We ran DFT (PBEsol) on silica (Cc) (under +1.5% shear between [010] and [001]) and found that its mean electron mass is 0.56 m_e. Measurements on SiO2 (amorphous) find an electron mass of 0.5 m_e (film, tunnelling effective mass, thermally grown thin oxide, Fowler-Nordheim tunnelling). When SnC₂N₂Se₂ (P1̄) (using the SnC₂N₂S₂ cell parameters) is calculated with rev-vdW-DF2, the mean electron mass is 0.87 m_e. We ran LDA (VWN) on SrBa₂Te₃ (P3̄m1) and found that its mean electron mass is 0.37 m_e. We ran N12 on Na₂ZnSiS₄ (Pc) (using the Ag₂ZnSiS₄ cell parameters) and found that its mean electron mass is 0.37 m_e. When BaSr₂Mg₃O₆ (C2) is calculated with HLE16, the mean electron mass is 0.50 m_e. We ran DFT-LDA on ordered W₀.₅Mo₀.₅Se₀.₂₅Te₁.₇₅ (P3m1) (uniaxial strain ∥ [11̄00]: +2%, transverse dimensions constant) (remark: doubtful: the gap is so narrow that the bands may be inverted) and found that its mean electron mass is 0.75 m_e. When NaSbV4O12 (P-1) (+2% biaxial strain in the (001) plane) is calculated with r2SCAN meta-GGA, the mean electron mass is 3.14 m_e. We ran r2SCAN meta-GGA on B2 strontium sulfide (at 1.5 GPa) and found that its mean electron mass is 0.37 m_e. When RbLiRhF₆ (P312) is calculated with r2SCAN meta-GGA (remark: doubtful), the mean electron mass is 7.30 m_e. When magnesium tantalate (P4₂/mnm) (uniaxial [110] strain of -3%) is calculated with r²SCAN+SOC, the mean electron mass is 1.44 m_e. We ran HSE06+D3 on SnPt₂S₃Se₃ (P3m1) (-2.4% biaxial strain in (0001), no Poisson relaxation) and found that its mean electron mass is 0.49 m_e. We ran HSE06 hybrid DFT on half-Heusler TiPtGe (under +2.4% shear between [001] and [110]) (remark: doubtful: the result may have an error that comes from the set-up or the analysis) and found that its mean electron mass is 1.75 m_e. When ScIn6GaN8 (P3m1) is calculated with DFT (PBEsol) (remark: doubtful: the gap is so narrow that the bands may be inverted), the mean electron mass is 0.06 m_e. We ran r²SCAN+rVV10 on Sc2SeTe2 (R3m) and found that its mean electron mass is 0.56 m_e. When SnPt₂Se₆ (C2/m) (uniaxial [010] strain of +1%) is calculated with r²SCAN+rVV10, the mean electron mass is 0.41 m_e. We ran DFT-LDA on Ba₂PbZr₃O₉ (C2) (+1.2% equibiaxial strain in (100)) and found that its mean electron mass is 0.62 m_e.